Simulation summary

[HSE06] β-sodium metagallate(010), 10.8 Å film: ionization potential (IP) = 6.78 eV
[HSE06] FrCrSe₂, thin (112̄0)-oriented layer, about 8 Å thick (on the ordered crystal's own axes): ionization potential (IP) = 3.70 eV
[GGA-PBEsol] MgCdZnTe₃(010) in Imm2, 8.9 Å film: ionization potential (IP) = 5.44 eV
[TASK] Cs2Al2P2S in C2/m, (010) surface, 9.9 Å film: ionization potential (IP) = 3.56 eV
[r²SCAN] MgAl2GeO6 in C2/c, (001) surface, 10.0 Å film: ionization potential (IP) = 7.38 eV
[r2SCAN+D4] Sr2CN2F2 in P-3m1, (11-20) surface, 10.0 Å film: ionization potential (IP) = 4.06 eV
[LDA] niobium mononitride(110) in I4₁md, 7.1 Å film: ionization potential (IP) = 3.12 eV
[TASK] Y₂CBr₂ in R3̄m, 2D sheet, 3 layers: ionization potential (IP) = 5.90 eV